## gaseous AsH2(hmds), name: (bis(trimethylsilyl)amino)arsine
PBE0-D3(BJ)//ωB97X-D3(BJ) results
remark: not checked against measurements
VIE: 8.31 eV
adiabatic ionization energy: 7.58 eV
adiabatic electron affinity (anion is a weakly bound complex of fragments): 0.13 eV
vertical electron detachment energy of the weakly bound anionic fragment complex: 2.11 eV

## germanium-I, P at a substitutional site next to Sb at a substitutional site, at the measured lattice, charge 0, atom: P with 3 Ge at 2.34 to 2.35 Å, part of the defect
HSE06 ΔSCF on r²SCAN geometries results
remark: such values missed their lab check, which had only other elements; one k-point can split like atoms by about 0.3 eV
P 2p binding energy minus that of phosphorus substituting for germanium in charge state +1: -1.45 eV

## SiH3N(CH3)2 adsorbed on Si-terminated MnP-type RhSi(011) (axes b < a < c) precovered with 7.6 Cl per nm², 1.58 nm² cell
optB88-vdW//rev-vdW-DF2 results
remark: the same calculation in rev-vdW-DF2 missed its lab check on clean surfaces; the layer rearranges into a higher form than its reference, and a lower one may exist; an adsorbed state may be short-lived; it may split as it lands
shift in adsorption energy vs. the clean surface (positive if weaker): 0.85 eV

## the reaction HCl* → Cl* + H* on Ru(0001) precovered with 6.9 Cl per nm², 1.02 nm² cell
rev-vdW-DF2 results
remark: not checked against measurements; an adsorbed state may be short-lived
reaction energy with each species adsorbed separately: -0.73 eV